First-principles data

formula  system  method  remark  W 4f ΔBE (initial state, ref. mean line inside the electrode) [eV]
W(001)/Hf<sub>0.5</sub>Zr<sub>0.5</sub>O<sub>2</sub> (orthorhombic)/W(001) + 6.0 O/nm²  model's only W atom bonded to seven W and one O in the electrode in a stack  PBEsol on r2SCAN geometries  atoms' shifts narrowly missed their lab check; one small model of the interface; the stack has a lower, rebuilt form  0.45